First-principles data

Crystal & Space group & Theory & Calculated band gap [eV] \\
\hline
In$_2$TiO$_5$ (indium titanate) & Pnma, no. 62 & HSEsol & 3.81 \\
NiSn(BO$_3$)$_2$ & R$\bar{3}$, no. 148 & HSE & 5.29 \\
RbTlZrSe$_3$ & P2$_1$/m, no. 11 & HSE & 1.47 \\
Cs2AlHF4 & Pnma & HSE & 6.98 \\